First-principles data

| Formula | Space group | System | Method | Remark | Result |
|---|---|---|---|---|---|
| Si–Si bond-breaking reaction in H2O solution between the HF2⁻ anion and an edge SiHF-Si unit of the H-saturated Si10 cage representing a silicon (100) facet | - | plus 3 explicit H2O, etchant conc. 1 M, proceeding associatively | r2SCAN-D4/SMD//B3LYP-D4 | this method missed its lab check | free energy of the pre-reaction complex with respect to the isolated reactants at 25 °C 20.7 kJ/mol; Gibbs free energy of the intermediate (adduct) relative to the separated reactants at 25 °C 14.8 kJ/mol; Gibbs energy of the second transition state relative to the separated reactants (Si-F forms, Si-Si breaks and 2 H transfers, 25 °C) 60.3 kJ/mol; G(product complex) − G(separated reactants) at 25 °C -81.2 kJ/mol |
| the gas-phase dissociative ionization e⁻ + GaMe2(SiMe3) → GaMe2⁺ + SiMe3 + 2 e⁻ | - | - | PBE0-D3(BJ)//ωB97X-D3(BJ) | not checked against measurements | thermochemical threshold at 0 K 8.75 eV |
| amorphous Ga-Zn-O with Ga:Zn = 5:1 | - | Ga atom (bonded to 5 O; to 4 O without the defect; 2.47 Å from the defect) at interstitial H (charge +1; as a hydroxyl; nearest metals Ga at 2.3 Å, Ga at 2.4 Å, Ga at 2.5 Å, Ga at 2.5 Å and Ga at 3.1 Å) | LAK on r2SCAN geometries | such values missed their lab check; a learned potential made the glass | NQCC C_Q for Ga-71 23.5 MHz |
| aqueous-phase ligand substitution [Cu(H2O)6]²⁺ + C3H3N2⁻ → [Cu(C3H4N2)(OH)(H2O)3]⁺ + 2 H2O | - | ligand, in any protonation state: pyrazole | ωB97M-V/SMD//B3LYP-D4 with no outer waters | this method missed its lab check; the method's mean absolute error on like measurements is 8.1 log units | log10 of the complex formation constant at 25 °C 18.5; Δ_rG⦵(25 °C) -105.6 kJ/mol |
| antiparallel bilayer of Bi2Se3 on InSe in AbbA CbAcB stacking | - | bottom-up stacking notation, uppercase anions, strained into a commensurate 1×1 cell | LDA | not checked against measurements | E_v vs. top-surface vacuum level -5.673 eV; conduction band minimum relative to the top vacuum level -5.091 eV |
| reaction Ru(cymene)(chd)* + O* → Ru(cyclo[C(CH(CH3)2)CHCHC(CH2)CHCH])(chd)* + OH* on Ru(0001) | - | chd: 1,3-cyclohexadiene, cymene: p-cymene | optB88-vdW//rev-vdW-DF2 | the same calculation in rev-vdW-DF2 missed its lab check | activation energy E_a (reference: reactants adsorbed separately) 1.44 eV |
| CH3C(CH)OH adsorbed on CsCl-type RuSi(110) with Ru/Si termination | - | - | rev-vdW-DF2 | - | oxygen–hydrogen bond length in the adsorbate 0.99 angstrom |
| melt-quenched amorphous InGaZnO4 (quench rate 3 K/ps) | - | O atom (bonded to 2 In, 1 Ga and 1 Zn at 2.02 to 2.20 Å), no defects, quench #3 | LAK on r2SCAN geometries | such values missed their lab check; a learned potential made the glass | electric quadrupole coupling constant C_Q of the O-17 nucleus 2.77 MHz |
| gaseous SiF4(thf) | - | thf: tetrahydrofuran | PBE0-D3(BJ) | - | shortest center-to-ligand Si-F distance 1.577 angstrom; maximum centre–ligand Si–F bond distance 1.589 angstrom; Si-O bond distance, center to ligand 2.243 angstrom; intrinsic atomic orbital charge on the central Si 2.09 e; central-atom Si charge from Bader charge analysis 3.35 e |
| 3C-SiC | F-43m | interstitial Ar, with the pure elements as reservoirs | rev-vdW-DF2 with HSE06 band edges | a lower state may be missing; not checked against measurements | E_form (E_F at midgap) 13.20 eV; defect charge state q (E_F at midgap) 2 e |
| gas-phase dissociative electron attachment e⁻ + LaCl2(SMe) → LaCl2 + SMe⁻ | - | - | PBE0-D3(BJ)//ωB97X-D3(BJ) | not checked against measurements | thermochemical threshold at 0 K 1.97 eV |
| reaction MoO2F2(g) + 8/3 BH3(g) → Mo(s) + 2/3 BF3(g) + 2 BH2OH(g) + H2(g) | - | - | RPBE//rev-vdW-DF2 | this method missed its lab check, putting depositions too far uphill | reaction energy (electronic) -4.42 eV; reaction free energy ΔG(T = 200 °C, p_i = 1 bar for each gas) -4.05 eV; reaction free energy ΔG(T = 300 °C, p_i = 1 bar for each gas) -4.02 eV; reaction free energy ΔG(T = 400 °C, p_i = 1 bar for each gas) -3.99 eV |
| HF-induced splitting of Si(NH2)3-CH2SiH3 (SiCN model cluster) at its Si–C bond under aqueous conditions | - | plus 3 explicit H2O, etchant conc. 1 M, proceeding associatively | ωB97M-V/SMD//B3LYP-D4 | this method missed its lab check | G(product complex) − G(separated reactants) at 25 °C -130.1 kJ/mol |
| Ge(111), with one F on each top Ge atom | - | etch step (*Ge)3GeF + HF(g) → (*Ge)2GeF2 + *GeH (HF breaking the Ge-Ge back bond), 1.25 nm² cell | r2SCAN+rVV10 | - | ΔZPE‡ (relative to the adsorbed state) -0.14 eV |
| polar orthorhombic (Pca21) HfO2 with In on 6.25% of the cation sites and compensating vacancies on 1.56% of the O sites | - | stress-free, one quasi-random Hf30In2O63 cell | GGA-PBEsol | - | average low-frequency dielectric constant at constant strain 22.0; ε_11^S (static, a = long axis) 19.5; static dielectric constant along b at fixed strain 23.8; ε_cc(0) at fixed strain, c being the polar axis 22.6 |
| P21/c ZrO2 co-doped with 3.12% Al and 3.12% Ga on the cation sublattice, charge-compensated by vacancies on 1.56% of O sites | - | stress-free, Zr30AlGaO63 SQS supercell, one configuration | GGA-PBEsol | not checked against measurements | average high-frequency dielectric constant ε_∞ 5.19 |